Simulation summary

When a random solid solution of Hf₀.₅Zr₀.₅B₂ (P6/mmm) is calculated with DFT (r2SCAN), the average Hf–B nearest-neighbor distance is 2.53 Å and the average Zr–B nearest-neighbor distance is 2.53 Å.